compound, space group, theory, states at the Fermi level [per eV per atom]
Ca2Ag2BiSb, Pm, r2SCAN+rVV10, 0.003
rhodium diantimonide, "Pnnm, #58", r2SCAN meta-GGA, 0.23
Ca5Mg2Al, Pbam, r2SCAN meta-GGA, 0.74
CaIrPN, P4/nmm, r2SCAN meta-GGA, 0.15
AuCo2Hf, "P4/mmm, #123", r2SCAN meta-GGA, 0.28
YMg6Ni6, Immm, r2SCAN meta-GGA, 0.49
Sn2RuLa2, "C2/m, #12", r2SCAN meta-GGA, 0.69
CoMnAs2, "Pmc21, #26", r2SCAN meta-GGA, 0.52
In3Y5S, "P63/mcm, #193", r2SCAN meta-GGA, 0.65
Ir4Co2Fe3, "C2/m, #12", r2SCAN meta-GGA, 0.69
CoTmSi2, "Cmcm, #63", r2SCAN meta-GGA, 0.42
SrCr2As2, I4/mmm, r2SCAN meta-GGA, 0.51